1. HfNi$_{3}$ intermetallic (space group I4/mmm): r2SCAN rms electron velocity at the Fermi level 4.11 10⁵ m/s, a-axis plasma frequency 3.42 eV, unscreened plasma frequency along b 3.42 eV, ħω_p,c 1.75 eV
2. AcAl3 (space group P63/mmc): r2SCAN rms electron velocity at the Fermi level 5.53 10⁵ m/s, a-axis plasma frequency 2.67 eV, unscreened plasma frequency along b 2.67 eV, ħω_p,c 4.64 eV
3. ScPtAl intermetallic (space group P$\bar{6}$2m): r2SCAN rms electron velocity at the Fermi level 4.29 10⁵ m/s, a-axis plasma frequency 3.57 eV, unscreened plasma frequency along b 3.57 eV, ħω_p,c 5.66 eV
4. hafnium iridium silicide HfIrSi (space group Pnma): r2SCAN rms electron velocity at the Fermi level 2.85 10⁵ m/s, a-axis plasma frequency 2.50 eV, unscreened plasma frequency along b 2.77 eV, ħω_p,c 3.11 eV
5. Ta$_{2}$FeOsAl$_{2}$ intermetallic (space group P4/mmm): r2SCAN rms electron velocity at the Fermi level 3.96 10⁵ m/s, a-axis plasma frequency 4.58 eV, unscreened plasma frequency along b 4.58 eV, ħω_p,c 2.97 eV
6. HfZrNi2 (space group Pmc21): r2SCAN rms electron velocity at the Fermi level 3.34 10⁵ m/s, a-axis plasma frequency 2.83 eV, unscreened plasma frequency along b 3.54 eV, ħω_p,c 3.18 eV
7. yttrium cobalt silicide YCo$_{2}$Si$_{2}$ (space group I4/mmm): r2SCAN rms electron velocity at the Fermi level 4.65 10⁵ m/s, a-axis plasma frequency 3.47 eV, unscreened plasma frequency along b 3.47 eV, ħω_p,c 5.06 eV
8. protactinium cobalt silicide PaCoSi (space group Pnma): r2SCAN rms electron velocity at the Fermi level 1.58 10⁵ m/s, a-axis plasma frequency 0.62 eV, unscreened plasma frequency along b 0.50 eV, ħω_p,c 0.73 eV
9. Ti3W2NiCu3 (space group I4mm): r2SCAN rms electron velocity at the Fermi level 3.57 10⁵ m/s
10. LaIr$_{5}$ intermetallic (space group P6/mmm): r2SCAN rms electron velocity at the Fermi level 3.82 10⁵ m/s, a-axis plasma frequency 4.59 eV, unscreened plasma frequency along b 4.59 eV, ħω_p,c 6.15 eV
11. TiTaAl$_{2}$ intermetallic (space group Pmmn): r2SCAN rms electron velocity at the Fermi level 3.96 10⁵ m/s, a-axis plasma frequency 5.06 eV, unscreened plasma frequency along b 3.05 eV, ħω_p,c 3.49 eV
12. LuNi intermetallic (space group Cmcm): r2SCAN rms electron velocity at the Fermi level 5.00 10⁵ m/s, a-axis plasma frequency 4.70 eV, unscreened plasma frequency along b 3.60 eV, ħω_p,c 5.58 eV
13. HfNi$_{4}$Cu intermetallic (space group F$\bar{4}$3m): r2SCAN rms electron velocity at the Fermi level 3.51 10⁵ m/s, a-axis plasma frequency 3.94 eV, unscreened plasma frequency along b 3.94 eV, ħω_p,c 3.94 eV
14. NbAl (space group Cmmm): r2SCAN rms electron velocity at the Fermi level 6.74 10⁵ m/s, a-axis plasma frequency 4.73 eV, unscreened plasma frequency along b 5.43 eV, ħω_p,c 6.20 eV
15. lanthanum copper silicide LaCu$_{2}$Si (space group P6$_{3}$/mmc): r2SCAN rms electron velocity at the Fermi level 5.68 10⁵ m/s, a-axis plasma frequency 4.52 eV, unscreened plasma frequency along b 4.52 eV, ħω_p,c 3.40 eV
16. LaNiIr intermetallic (space group Imma): r2SCAN rms electron velocity at the Fermi level 3.49 10⁵ m/s, a-axis plasma frequency 3.64 eV, unscreened plasma frequency along b 3.68 eV, ħω_p,c 3.02 eV